{"compound": "Ti5In2Bi", "space_group": "I4/mmm", "system": "Ag substituting for In, 1 in 8", "method": "HSE06", "density of states within about 0.4 eV of the Fermi level [states/eV per atom]": 0.649}
{"compound": "rhombohedral AlGaIn₆P₈", "space_group": "R3m", "system": "neutral V_In defect (site 5 of 6), supercell size: 48 atoms", "method": "PBEsol", "calculated gap between filled and empty levels [eV]": 0.000}
{"compound": "PuZn2", "space_group": "Fd-3m", "method": "PET-OMat-S (machine-learned potential)", "energy of formation [eV/atom]": -0.23}
{"compound": "Ta2GaC MAX phase", "space_group": "P63/mmc", "system": "Ag substituting for Ga, 1 in 8", "method": "r2SCAN+D3(BJ)", "substitution energy [eV]": 1.33}
{"compound": "rhombohedral Ga₂PdSr", "space_group": "R3̄m", "method": "LDA", "remark": "doubtful: it includes the strain energy of another functional's geometry", "energy of formation [eV/atom]": -0.61}
{"compound": "chalcopyrite silver aluminium telluride", "system": "W_Al defect, 1 in every 8 substituted", "method": "r2SCAN", "lattice constant a [Å]": 6.369, "lattice constant c [Å]": 12.14, "mean distance from the doped site to its 4 nearest neighbours [Å]": 2.627, "change in volume per atom [%]": 0.164}
{"compound": "tetragonal Ga₃VHf₄", "space_group": "I4/mcm", "method": "PBEsol", "calculated band gap [eV]": 0.00}
{"compound": "chalcopyrite magnesium germanium arsenide", "system": "Au_Mg defect, 1 in every 8 substituted", "method": "LDA", "remark": "doubtful: it includes the strain energy of another functional's geometry", "substitution energy [eV]": 1.61}